DFT results

O vacancy defect near the polar-face SiO₂/4H-SiC interface, model no. 3, 1.9 Å into the amorphous SiO2 from interface 1, the Si face, (0001), of 4H-SiC against SiO2, total charge 0, reaction: Si-Si + H2 → Si-H + H-Si
functional: r2SCAN+rVV10
remark: one path at one site in one model; the reactants have a lower arrangement; not checked against measurements
formation energy of the initial state from the neutral site and gas-phase H₂: -0.05 eV